First-principles data

We ran r2SCAN on Au6Ca2Si3 (space group P-62m) and found that its Au 5d orbital occupancy per atom is 9.7, its band center ε_5d − EF of occupied Au states is -5.17 eV, its Si 3p orbital occupancy per atom is 3.4 and its band center ε_3p − EF of occupied Si states is -3.77 eV.
We ran r2SCAN on RhNiLa2Si4 (space group Amm2) and found that its La 5d orbital occupancy per atom is 2.3, its band center ε_5d − EF of occupied La states is -2.73 eV, its La 4f orbital occupancy per atom is 0.2, its band center ε_4f − EF of occupied La states is -2.13 eV, its Ni 3d orbital occupancy per atom is 8.8 and its band center ε_3d − EF of occupied Ni states is -2.40 eV.
We ran r2SCAN on Zn2HfSc3 (space group P4/mmm) and found that its Sc 3d orbital occupancy per atom is 2.0, its band center ε_3d − EF of occupied Sc states is -1.34 eV, its Hf 5d orbital occupancy per atom is 3.2, its band center ε_5d − EF of occupied Hf states is -1.05 eV, its Zn 3d orbital occupancy per atom is 9.9 and its band center ε_3d − EF of occupied Zn states is -7.21 eV.
When Pd3Ba2As3 (space group Immm) is calculated with r2SCAN, the As 4p orbital occupancy per atom is 3.9 and the band center ε_4p − EF of occupied As states is -3.10 eV.
When EuGe2-type CaSi2 (space group P-3m1) is calculated with r2SCAN, the Si 3p orbital occupancy per atom is 3.2 and the band center ε_3p − EF of occupied Si states is -3.89 eV.
When NiCu3 (space group R-3m) is calculated with r2SCAN, the Ni 3d orbital occupancy per atom is 9.0, the band center ε_3d − EF of occupied Ni states is -1.43 eV, the Cu 3d orbital occupancy per atom is 9.8 and the band center ε_3d − EF of occupied Cu states is -3.00 eV.
When Ti4SnBi (space group C2/m) is calculated with r2SCAN, the Bi 6s orbital occupancy per atom is 1.6, the band center ε_6s − EF of occupied Bi states is -11.88 eV, the Bi 6p orbital occupancy per atom is 3.6 and the band center ε_6p − EF of occupied Bi states is -3.71 eV.
We ran r2SCAN+U on MoCeO4Cl (space group Pc) and found that its Ce 5d orbital occupancy per atom is 1.1, its Ce 5d-band center vs. VBM (occupied states) is -4.65 eV, its Ce 4f orbital occupancy per atom is 1.2, its Ce 4f-band center vs. VBM (occupied states) is -0.27 eV, its Mo 4d orbital occupancy per atom is 3.3 and its Mo 4d-band center vs. VBM (occupied states) is -6.13 eV.